Simulation summary

With TASK, we obtain for interstitial C near the interface of SiO2 on 4H-SiC(11-20) (2.5 Å into the amorphous SiO2 from interface 2, bonded to 2 O + 1 Si at charge +2, bonded to 2 O + 1 Si at charge -2) (remark: one site in one model; shallow levels aren't counted; includes a wider rearrangement of the stack; its rebonding leaves an atom further out short of a bond; the defect moves or rebonds away from this site) a stable charge state in the p-type limit (E_F at the top of the 4H-SiC valence band) of 1 e and an equilibrium defect charge with E_F aligned to the bottom of the conduction band of 4H-SiC of -1 e.